Within rVV10, a Pt atom occupying a Cu lattice site in orthorhombic CuGeO3 (No. 51) (1 of 6 replaced) (remark: not the ground state) is found to have a ΔE_sub of 1.11 eV.
Ca substituting for La in LaRu4B4 (P42/n) (1 in 4) was studied in vdW-DF2, where its ΔE_sub equals 0.72 eV.
Na substituting for Li in LiBaSb (P63/mmc) (1 in 8) was studied in PET-OMat-S+D3(BJ) (machine-learned potential), where its ΔE_sub equals 0.49 eV.
A S atom occupying a Se lattice site (site 2 of 4) in Mo3TiSe4Te4 (No. 156) (1 of 12 replaced) was studied in r2SCAN+rVV10, where its ΔE_sub equals -0.31 eV.
Within SG4, a Sb atom occupying a Se lattice site in ZnSnSeTe (No. 8) (1 of 9 replaced) (remark: doubtful: it includes the strain energy of another functional's geometry) is found to have a ΔE_sub of 1.23 eV.
An Ag atom occupying a Ta lattice site in D022 Al3Ta (1 of 9 replaced) was studied in hybrid DFT (HSE06), where its ΔE_sub equals 2.44 eV.
A Zr atom occupying a Ta lattice site in MoWTaP3 (No. 146) (1 of 4 replaced) was studied in GAM, where its ΔE_sub equals 0.08 eV.
Li substituting for Ga in SC16 GaAs (Pa-3) (1 in 32) was studied in DFT-PBEsol, where its ΔE_sub equals 0.18 eV.
Within optB88-vdW, a Sn atom occupying an In lattice site in InCu2Ni (No. 123) (1 of 8 replaced) (remark: doubtful: it includes the strain energy of another functional's geometry) is found to have a ΔE_sub of 0.00 eV.
A Sb atom occupying a Se lattice site (next to 1 Cd, 1 Mg and 2 Zn) in ordered Mg0.25Cd0.25Zn0.5Se (No. 8) (1 of 16 replaced) was studied in MACE-MPA-0 (machine-learned potential), where its ΔE_sub equals 2.09 eV.
Within PET-OMat-S (machine-learned potential), a Pd atom occupying a Ti lattice site in InTi2N (No. 194) (1 of 16 replaced) is found to have a ΔE_sub of 2.11 eV.
A B atom occupying a Si lattice site (next to 1 Ge, 2 Si and 1 Sn) in ordered Si0.5Ge0.375Sn0.125 (No. 35) (1 of 16 replaced) was studied in BEEF-vdW (remark: doubtful: it includes the strain energy of another functional's geometry), where its ΔE_sub equals 0.73 eV.